Computed values

| formula | system | method | distance from the Pd atom to its nearest neighbour, Al (charge +2) [Å] | distance from the Pd atom to its nearest neighbour, P (charge +1) [Å] |
|---|---|---|---|---|
| zinc-blende AlP | palladium interstitial (Pd$_\text{i}$) | DD-RSH-CAM | 2.55 | 2.41 |